Q: What does r²SCAN give for Pt$_5$Zn [Cmmm]?
A: The Pt 5d orbital occupancy per atom is 9.0, the centroid of the occupied Pt 5d PDOS (E$_F$ = 0) is -3.40 eV, the Zn 3d orbital occupancy per atom is 10 and the centroid of the occupied Zn 3d PDOS (E$_F$ = 0) is -7.21 eV.

Task: estimate the r²SCAN result for FeNiPtV [I-4m2].
Answer: absolute value of the spin moment μ$_S$ at the V site (SOC included) 1.59 μB, absolute value of the spin moment μ$_S$ at the Fe site (SOC included) 2.86 μB, absolute value of the spin moment μ$_S$ at the Ni site (SOC included) 0.44 μB, absolute value of the spin moment μ$_S$ at the Pt site (SOC included) 0.18 μB and total spin magnetic moment with spin-orbit coupling 1.52 μB per formula unit

Q: What does r²SCAN give for Ag$_9$Ca$_3$Ga$_2$ [Immm]?
A: The volume-specific absorption cross-section σ$_{abs}$/V of a small sphere in H₂O (400–700 nm) is 25 μm²/μm³ and the volume-specific absorption cross-section σ$_{abs}$/V of a small sphere in H₂O (700–1350 nm) is 3.1 μm²/μm³.

Q: What does r2SCAN shifted to the HSE06 gap give for F$_6$IrNa [C2/m]?
A: The 589 nm refractive index for polarization 54° off the c-axis is 1.42, the refractive index at 589 nm for light polarized at 19° to a is 1.58 and the refractive index n$_b$ at 589 nm is 1.62.

Task: estimate the r²SCAN result for Ag$_2$Se$_6$TaV$_2$ [C2/m].
Answer: band center ε_4p − E$_{VBM}$ of occupied Se states -3.39 eV

Q: What does r2SCAN+rVV10 give for AuGeKS$_3$ [P2$_1$/c]?
A: The average Bader volume of K is 21.2 Å³, the average Bader volume of Au is 26.4 Å³, the average Bader volume of Ge is 12.9 Å³ and the average Bader volume of S is 29.0 Å³.

Q: What does r²SCAN give for BaIrMgSi [P4/nmm]?
A: The energy width ΔE of the hyperbolic window is 0.00 eV and the avg. Im ε$_{inter}$ for λ from 800 to 2500 nm is 23.

Task: estimate the r2SCAN+rVV10 result for PoS$_6$Sn$_2$ [P-31m].
Answer: EFG V$_{zz}$ (Sn) 1.19 ×10²¹ V/m², Sn quadrupolar asymmetry parameter η$_Q$ 0.00, EFG V$_{zz}$ (Po) -1.19 ×10²¹ V/m², Po quadrupolar asymmetry parameter η$_Q$ 0.00, EFG V$_{zz}$ (S) -4.59 ×10²¹ V/m² and S quadrupolar asymmetry parameter η$_Q$ 0.47